First-principles data

HSE06-D3(BJ)//r2SCAN+rVV10 gives the reaction O-H* + Hf(MeCp)2Me2 → O-Hf(MeCp)Me2* + MeCpH (Hf(MeCp)2Me2 = dimethylbis(methylcyclopentadienyl)hafnium) at a full inhibitor layer of butanethiol (bound by BuSH + OH* → C4H9S* + H2O; 3.3 per nm²) on amorphous HfO$_{2}$ film surface with an areal OH density of 6.7/nm² (1.19 nm² surface unit cell) (remark: not checked against measurements; a surface atom is drawn up, over an unknown barrier; one patch of a glass that a learned potential made) a reaction energy (from the separated reactants to the adsorbed products) of 1.65 eV.
r2SCAN gives an O atom (bonded to 3 Ga; 2.82 Å from the defect) at an O vacancy holding one H (charge -1; as H on metal; the missing O was bonded to 3 Ga; nearest metals Ga at 1.6 Å, Ga at 1.8 Å, Ga at 2.1 Å, Ga at 3.4 Å and Ga at 3.6 Å) in amorphous In-Ga-Zn oxide (In:Ga:Zn = 1:3:2) (remark: not checked against measurements; a learned potential made the glass; metals trap two of the electrons, and in HSE06 such forms are almost never as stable as charge +1; without the cell's charged background, about 0.2 eV higher per unit of positive charge; with the core hole its sign may differ) an initial-state O 1s binding-energy shift (relative to its element's mean in the defect-free film) of -0.35 eV and an initial-state O 1s binding-energy shift (relative to the same atom without the defect) of -0.10 eV.
r2SCAN-D4/SMD//B3LYP-D4 predicts that Si–O bond scission by HF(aq) in the SiF$_{3}$-OB(OH)$_{2}$ cluster model of borosilicate glass (extra explicit waters: 3, etchant: 1 M, mechanism: associative) (remark: this method missed its lab check; the change with temperature is unreliable) has a log10 of the Eyring rate per bond in s⁻¹ (80 °C, 1 mol/L of etchant) of 7.8.
ωB97X-D3(BJ) predicts that the transition state of the gas-phase reaction Mo(cyclo[CH2CHCHCHCHCHCH])(CO)2 + Si(NH2)4 → MoH(cyclo[CH2CHCHCHCHCHCH])(NHSi(NH2)3)(CO)2 (singlet path; second reactant: a molecular model of an amino group; surface modeled: silicon nitride) has a magnitude of the imaginary frequency of 788 cm-1, a C-H distance (additional bond between the two reactants) of 1.66 Å, a C-H Mayer bond order (additional bond between the two reactants) of 0.20 and a total Hirshfeld charge on the first reactant's atoms of 0.22 e.
r2SCAN+rVV10 gives indium-doped wurtzite AlN (16.7% of cation sites) ((0001) film, in-plane biaxial strain -1%, a single quasi-random Al$_{40}$In$_{8}$N$_{48}$ configuration) a mean Born effective charge of Al (perpendicular to c) of 2.55 e, a mean Born effective charge of Al (along c) of 2.68 e, a mean Born effective charge of In (perpendicular to c) of 2.64 e, a mean Born effective charge of In (along c) of 2.85 e, a mean Born effective charge of N (perpendicular to c) of -2.57 e and a mean Born effective charge of N (along c) of -2.71 e.
r2SCAN-D4//ωB97X-D3(BJ) predicts that the gas-phase ion-pair formation e⁻ + RhCp(CO)(PMe3) → Rh(CO)(PMe3)⁺ + Cp⁻ + e⁻ (remark: not checked against measurements) has a thermochemical threshold energy at 0 K of 8.10 eV.
r2SCAN+rVV10//rev-vdW-DF2 gives Mo(N(CH3)2)4 adsorbed on Mo(110) precovered with 11.4 O per nm² (1.75 nm² surface supercell) (remark: the same calculation in rev-vdW-DF2 missed its lab check on clean surfaces; includes a transfer of charge that depends on the cell, and is probably overstated; an adsorbed state may be short-lived; it may split as it lands; the layer has a lower arrangement that the search missed) an adsorption energy (negative if bound) of -2.45 eV.
r2SCAN predicts that a vacancy of Zr in amorphous ZrB2 (mean over sites) (remark: not checked against measurements; a learned potential made the glass; sites were chosen for an easy hop of the host's atom) has a barrier for a neighbouring Zr atom to hop in of 1.29 eV.
r2SCAN+rVV10//rev-vdW-DF2 gives an adlayer of atomic O on W(110) (1.14 nm² cell) (remark: the surface itself rearranges; lies above a mixture of thinner and denser layers in rev-vdW-DF2) a mean formation energy per adsorbate (17.6 per nm², against O2(g)) of -3.61 eV.
r2SCAN+rVV10//rev-vdW-DF2 gives the reaction Mo(Cp)* → Mo(cyclo[CCHCHCHCH])* + H* on Si-terminated Mo3Si(110) (remark: the same calculation in rev-vdW-DF2 missed its lab check) an activation barrier from the adsorbed reactant of 1.70 eV.
r2SCAN+rVV10//rev-vdW-DF2 gives the surface reaction cyclo[C(CH$_{3}$)(SiH)CHCHCHCH](ads) → cyclo[C(CH$_{3}$)(Si)CHCHCHCH](ads) + H(ads) on PtSi(011) (Si termination, b < a < c setting) (remark: the same calculation in rev-vdW-DF2 missed its lab check) an activation barrier from the adsorbed reactant of 0.49 eV.
ωB97M-V/SMD//B3LYP-D4 gives F⁻ attack on a Ge(OH)F$_{2}$-OGe(OH)$_{3}$ cluster representing GeO$_{2}$ with Ge–O bond rupture in aqueous medium (extra explicit waters: 3, etchant: 1 M, mechanism: associative) (remark: this method missed its lab check) a Gibbs energy of the reactant complex relative to the separated reactants (25 °C) of 5.0 kJ/mol, a Gibbs energy of the first intermediate relative to the separated reactants (adduct, 25 °C) of -40.6 kJ/mol, a Gibbs energy of the second transition state relative to the separated reactants (Ge-O forms, 25 °C) of -31.0 kJ/mol, a Gibbs energy of the second intermediate relative to the separated reactants (adduct, 25 °C) of -42.6 kJ/mol, a Gibbs energy of the third transition state relative to the separated reactants (3 H transfers, 25 °C) of -15.2 kJ/mol and a Gibbs energy of the third intermediate relative to the separated reactants (adduct, 25 °C) of -30.6 kJ/mol.